1. a Si dangling bond (backed by two Si and one O) with added H near the interface of SiO2 on Si(001), 1.3 Å into the Si from interface 1: HSE06 (remark: one site in one model; shallow levels aren't counted; a lower structure may be missing) stable charge state throughout the Si band gap 0.00 e